Formula, Space group, System, Functional, Theoretical band gap [eV]
monoclinic N4SiSnZn2, Pm, -, HSE12, 1.55
orthorhombic La2Se, Cmc21, -, DFT (r2SCAN), 0.00
rhombohedral RaSSrTe, R3m, under uniaxial strain of +3% in the [0001] direction, hybrid DFT (HSE06), 2.41
monoclinic gadolinium pyrosilicate (Gd2Si2O7), C2/m, pressure: 10 GPa, DFT (PBEsol), 3.67